{"formula": "gas-phase reaction CH3NC(CH3)NCO → CH3NCCH2 + NHCO", "xc": "ωB97M-V//PBE0-D3(BJ)", "remark": "not checked against measurements", "reaction enthalpy at 298 K [kJ mol⁻¹]": 117.4}